Calculated properties

Calculations on V_Si near the fully strained Si0.5Ge0.5/Si(001) heterointerface (4.8 Å into the Si from interface 1, Si coordination 4) with r²SCAN (remark: one site in one model; shallow levels aren't counted) yield a stable charge with the Fermi level at the VBM of Si0.5Ge0.5 of 0.00 e and a stable charge with the Fermi level at the CBM of Si0.5Ge0.5 of -2 e.
With r²SCAN, we obtain for a complex of a substitutional Li impurity at the Ga site and a substitutional Mg impurity at the Ga site in GaN (net spin moment: 1 μB for charge 0, 2 μB for charge -1, metastable defect configuration for charge -1) (remark: the spin is unsure; this method missed its lab check) a transition level above valence band (0/-1) of 2.09 eV and a transition level below conduction band (0/-1) of 0.27 eV.